First-principles data

DFT (r2SCAN) gives rhombohedral NdLi₃Se₃ in R3̄ (remark: 4f levels left out) a theoretical band gap of 2.76 eV. r2SCAN+rVV10 predicts that the (0001) surface of MgB in R-3m has a surface energy of 1.06 J/m2. DFT (r2SCAN) gives Feᵢ in hexagonal AlTi₄C₃ in P6₃/mmc a volume that one added Fe atom takes up of 7.3 Å³ and a change of the cell's net moment with one Fe atom added of 2.11 μB. evGW0 gives RuSbS in P21/c a theoretical band gap of 1.39 eV.